Calculated properties

According to r²SCAN, a random alloy of Sc0.754In0.246N (Fm-3m) has an avg. NN spacing (Sc–N) of 2.26 Å and an avg. NN spacing (In–N) of 2.31 Å.